Simulation summary

Compound & Space group & System & Theory & Remark & Formation energy with the Fermi level at midgap [eV] \\
\hline
TiGeO$_4$ & Cmmm & vacant Ge site (Va$_{\mathrm{Ge}}$), optimal growth conditions for forming the defect & r2SCAN with HSE06 band edges & - & 4.97 \\
Bi$_3$In$_4$S$_{10}$ & P-1 & substitutional Cl on the S site (Cl$_{\mathrm{S}}$), Wyckoff position 2i (0.38, 0.46, 0.67), at the chemical potential limit that most favours the defect & r2SCAN with HSE06 band edges & further charges may be stable & 0.09 \\